r²SCAN+rVV10 run on (0 0 1) germania surface (space group No. 12), film 10.6 angstroms in thickness finished: surface energy = 0.94 J/m2
HSE06 run on Rh₆Al₂B (rhodium aluminum boride) (space group No. 225), (1 1 1) face, film 18.0 angstroms in thickness (remark: doubtful: it includes the strain energy of another functional's geometry) finished: surface energy = 1.97 J/m2
HSE06 run on WVO₄ (tungsten vanadium oxide) (space group No. 109), (1 1 0) face, film 9.4 angstroms in thickness (remark: doubtful: it includes the strain energy of another functional's geometry) finished: surface energy = 0.79 J/m2
r²SCAN run on InAlSbAs (space group P3m1), (11-20) surface, 13.0 Å film finished: surface energy = 0.53 J/m2
vdW-DF run on Ni₂SnSb (nickel tin antimonide) (space group No. 187), (112̄0) face, film 7.8 angstroms in thickness (remark: doubtful: it includes the strain energy of another functional's geometry) finished: surface energy = 1.06 J/m2
PET-OMat-S (machine-learned potential) run on Fe₅AlSi₄ (iron aluminum silicide) (space group No. 123), (1 0 1) face, film 10.8 angstroms in thickness finished: surface energy = 2.71 J/m2
r²SCAN run on (112̄0) KClF₂ surface (space group No. 166), film 8.6 angstroms in thickness finished: surface energy = 0.18 J/m2
MACE-MPA-0 (machine-learned potential) run on Sr-Ni-Cu compound SrNiCu₂ (space group No. 166), (112̄0) face, film 8.2 angstroms in thickness finished: surface energy = 0.95 J/m2
optB88-vdW run on Pd2Au8Ag (space group C2/m), (001) surface, 12.3 Å film (remark: doubtful: it includes the strain energy of another functional's geometry) finished: surface energy = 1.62 J/m2
BEEF-vdW run on TaRh2 (space group Cmmm), (100) surface, 7.8 Å film (remark: doubtful: it includes the strain energy of another functional's geometry) finished: surface energy = 2.65 J/m2
HSE06 run on Mg₅CdS₆ (magnesium cadmium sulfide) (space group No. 12), (0 1 0) face, film 11.1 angstroms in thickness finished: surface energy = 0.92 J/m2
MACE-MPA-0 (machine-learned potential) run on Cr-Al compound CrAl (space group No. 74), (1 1 0) face, film 3.7 angstroms in thickness (remark: doubtful) finished: surface energy = 1.94 J/m2
HISS+SOC run on LaRhGe (lanthanum rhodium germanide) (space group No. 109), (1 1 0) face, film 7.6 angstroms in thickness (remark: doubtful: it includes the strain energy of another functional's geometry) finished: surface energy = 1.18 J/m2
MACE-MPA-0 (machine-learned potential) run on CdHg2S3 (space group Imm2), (100) surface, 4.1 Å film finished: surface energy = 0.16 J/m2
PBEsol run on Ru-Cu-Al compound RuCuAl₃ (space group No. 107), (1 1 0) face, film 4.4 angstroms in thickness finished: surface energy = 1.52 J/m2
PET-OMat-S (machine-learned potential) run on CaNiSi₃ (calcium nickel silicide) (space group No. 107), (1 0 0) face, film 8.1 angstroms in thickness finished: surface energy = 0.93 J/m2
HSE12s run on Ba2PtCuZn6 (space group R-3m), (11-20) surface, 9.9 Å film (remark: doubtful: it includes the strain energy of another functional's geometry) finished: surface energy = 0.79 J/m2
r²SCAN+rVV10 run on Co-Pt compound CoPt₃ (space group No. 139), (1 0 0) face, film 3.8 angstroms in thickness (remark: doubtful: it includes the strain energy of another functional's geometry) finished: surface energy = 2.43 J/m2
HSEsol run on Ti-V-Mo compound TiV₆Mo₅ (space group No. 65), (0 1 0) face, film 12.9 angstroms in thickness (remark: doubtful: it includes the strain energy of another functional's geometry) finished: surface energy = 3.10 J/m2
r²SCAN run on Sc₄Bi₂O (scandium bismuth oxide) (space group No. 139), (1 0 0) face, film 10.7 angstroms in thickness finished: surface energy = 1.06 J/m2
r²SCAN+rVV10 run on CsNaMgO2 (space group C2/c), (001) surface, 9.7 Å film (remark: doubtful: it includes the strain energy of another functional's geometry) finished: surface energy = 0.87 J/m2
MACE-MPA-0 (machine-learned potential) run on Pd-Cu compound Pd₃Cu₇ (space group No. 12), (1 0 0) face, film 6.4 angstroms in thickness finished: surface energy = 1.53 J/m2
PBEsol run on CsRbY₂Se₄ (cesium rubidium yttrium selenide) (space group No. 187), (112̄0) face, film 8.4 angstroms in thickness finished: surface energy = 0.52 J/m2
r²SCAN run on Pt₈Ge (platinum germanide) (space group No. 139), (0 0 1) face, film 4.0 angstroms in thickness finished: surface energy = 1.84 J/m2
r²SCAN run on Nb-W-Mo compound NbW₂Mo (space group No. 216), (1 1 0) face, film 11.2 angstroms in thickness finished: surface energy = 3.16 J/m2
HSE12s run on PtPdTeSe3 (space group Pc), (010) surface, 18.0 Å film (remark: doubtful: it includes the strain energy of another functional's geometry) finished: surface energy = 0.87 J/m2
rMS-RPBEl run on Zr₂AlSi₂ (zirconium aluminum silicide) (space group No. 15), (0 1 0) face, film 5.2 angstroms in thickness (remark: doubtful: it includes the strain energy of another functional's geometry) finished: surface energy = 1.70 J/m2
HSE06 run on C40 VSi2 (space group P6222), (11-20) surface, 7.5 Å film (remark: doubtful: it includes the strain energy of another functional's geometry) finished: surface energy = 2.42 J/m2
CHGNet 0.3.0 (machine-learned potential) run on Ca3Al2Si2 (space group Immm), (010) surface, 11.1 Å film finished: surface energy = 0.57 J/m2
vdW-DF2 run on (1 0 0) ordered Mg₀.₅Hg₀.₅S surface (space group No. 33), film 10.6 angstroms in thickness (remark: doubtful: it includes the strain energy of another functional's geometry) finished: surface energy = 0.51 J/m2
r²SCAN run on YbAg₂Si₂ (ytterbium silver silicide) (space group No. 139), (1 0 0) face, film 4.1 angstroms in thickness finished: surface energy = 1.26 J/m2
PBEsol run on La-Rh-Ni-Ga compound LaRh₂NiGa₄ (space group No. 166), (101̄0) face, film 3.6 angstroms in thickness finished: surface energy = 1.50 J/m2